Computed values

Within rev-vdW-DF2, loss of a C atom from CHCHC* to the Rh(100) surface, leaving C₂H₂* + C* is found to have a C–C distance at the transition state (breaking bond) of 1.74 Å, a magnitude of the imaginary frequency at the transition state in the rigid-slab approximation of 332 cm^-1, a q_ads(TS), net Bader charge of -0.73 e and a zero-point energy contribution to the forward activation barrier of -0.08 eV.
CH₃CH(ads) → CH₃(ads) + CH(ads) on η2-phase CuAl(001), Al/Cu-terminated, Miller indices referred to axes b < c < a was studied in rev-vdW-DF2, where its C–C distance at the transition state (breaking bond) equals 2.12 Å, its magnitude of the imaginary frequency at the transition state in the rigid-slab approximation equals 469 cm^-1, its q_ads(TS), net Bader charge equals -1.50 e and its zero-point energy contribution to the forward activation barrier equals -0.08 eV.
the reaction OCHC(C)CHO* → CCCHO* + HCO* on Ir(100) was studied in rev-vdW-DF2, where its C–C distance at the transition state (breaking bond) equals 1.88 Å, its magnitude of the imaginary frequency at the transition state in the rigid-slab approximation equals 261 cm^-1, its q_ads(TS), net Bader charge equals -1.05 e and its zero-point energy contribution to the forward activation barrier equals -0.12 eV.
Within rev-vdW-DF2, loss of a C atom from CCHCHC* to the Pt(111) surface, leaving CHCHC* + C* is found to have a C–C distance at the transition state (breaking bond) of 2.19 Å, a magnitude of the imaginary frequency at the transition state in the rigid-slab approximation of 386 cm^-1, a q_ads(TS), net Bader charge of -0.41 e and a zero-point energy contribution to the forward activation barrier of -0.07 eV.
the reaction CH3CH* → CH3* + CH* on Si/Ti-terminated Ti5Si3(0001) was studied in rev-vdW-DF2 (remark: the program warned about an electronic state), where its C–C distance at the transition state (breaking bond) equals 2.20 Å, its magnitude of the imaginary frequency at the transition state in the rigid-slab approximation equals 386 cm^-1 and its zero-point energy contribution to the forward activation barrier equals -0.14 eV.